Simulation summary

Within HSE06, Ba2 O6 Pd1 Te1 in C2/m is found to have a calculated Eg of 2.42 eV.
Within r²SCAN+rVV10, tin-119 Mössbauer spectra of C₁₈H₁₅ISn in P1̄ is found to have a Sn isomer shift δ (vs. CaSnO₃ or SnO₂) of 1.41 mm/s, a tin quadrupole splitting Δ of -2.65 mm/s, an EFG tensor eigenvalue Vzz for Sn of 31.9 ×10²¹ V/m² and a ηQ(Sn) of 0.07.